First-principles data

| crystal | space group | system | functional | remark | result | experiment |
|---|---|---|---|---|---|---|
| monoclinic W2Mo2S7Se | Cm | - | GFN1-xTB (tight binding) | - | harmonic mean of the directional hole effective masses 0.991 m₀ | - |
| trigonal TaSn2Se6 | P-3m1 | +2% equibiaxial strain in (0001) | optB88-vdW | - | density of states within about 0.2 eV of the Fermi energy 0.335 states/eV per atom; strain energy 8.024 meV/atom; mean biaxial stress (tension positive) 2.263 GPa | - |
| Fe | I4/mmm | +2.4% uniaxial strain along [001] | PBE | - | a-axis lattice constant 2.411 angstrom; c 3.771 angstrom; ρ_calc 8.457 g/cm3; ⟨dNN⟩ 2.411 angstrom; minimum distance from Fe to its nearest neighbors 2.411 angstrom; d_max from Fe to its first coordination shell 2.542 angstrom | unstrained Fe (Im-3m): density = 7.86 g/cm³ (pure) |
| hexagonal MoReSe4 | P-6m2 | pressure: 1.5 GPa | rev-vdW-DF2 | - | a-axis lattice constant 3.273 angstrom; c 12.67 angstrom; ρ_calc 8.450 g/cm3; ⟨dNN⟩ 2.533 angstrom; minimum distance from Se to its nearest neighbors 2.532 angstrom; d_max from Se to its first coordination shell 2.533 angstrom | - |
| tetragonal HfSi5N8 | I-4 | -1.6% axial strain in the [001] direction | PBEsol | - | mean ε_trans 0.542 % | - |
| Mg3ZnO4 | Imm2 | -1% uniaxial strain along [100] | PBEsol | - | me* 0.30 m₀ | - |
| orthorhombic Bi2MnAlO6 | Amm2 | - | CHGNet 0.3.0 (machine-learned potential) | without LO-TO splitting | maximum zone-center phonon frequency (no LO-TO splitting) 609 cm⁻¹ | - |
| trigonal AuGaSe2 | P3m1 | - | LDA | - | density of states within about 0.2 eV of the Fermi energy 0.388 states/eV per atom; Fermi velocity averaged over the Fermi surface 2.659 10⁵ m/s | - |
| trigonal Sc2Ge2Te5 | P-3m1 | +0.8% equibiaxial strain in (0001) | rev-vdW-DF2 | - | a-axis lattice constant 4.203 angstrom; c 16.96 angstrom; ρ_calc 5.588 g/cm3; ⟨dNN⟩ 2.924 angstrom; minimum distance from Sc to its nearest neighbors 2.849 angstrom; d_max from Sc to its first coordination shell 3.074 angstrom | - |
| monoclinic Sc5InAlN7 | Cm | - | PET-OMat-S (machine-learned potential) | - | min. optical phonon freq. at Γ (imag. as negative) 127.0 cm⁻¹ | - |
| BaSrZr2O6 | Amm2 | +0.8% biaxial strain in the (100) plane | PBE | - | a-axis lattice constant 8.370 angstrom; lattice constant b 5.993 angstrom; c 6.005 angstrom; ρ_calc 5.550 g/cm3; ⟨dNN⟩ 2.230 angstrom; minimum distance from O to its nearest neighbors 2.071 angstrom | - |
| tetragonal HfAg | P4/nmm | - | PBEsol | without LO-TO splitting | maximum zone-center phonon frequency (no LO-TO splitting) 166 cm⁻¹ | - |
| MgGe2SiO5 | P3m1 | - | rVV10 | - | theoretical Eg 0.22 eV | - |
| rhombohedral BaFe2HfO6 | R3 | - | HSE06 | - | magnetization M 0.00 Bohr magnetons per atom | - |
| LiBiBr4 | - | sheet, +0.5% biaxial strain in its plane | PBEsol | - | ⟨dNN⟩ 2.786 angstrom; height difference Δz between the highest and lowest atoms 3.339 angstrom; minimum distance from Bi to its nearest neighbors 2.821 angstrom; d_max from Bi to its first coordination shell 2.889 angstrom | - |
| orthorhombic Ga2AlPAs2 | Imm2 | - | RPBE | - | volume 23.5 Å³/atom | - |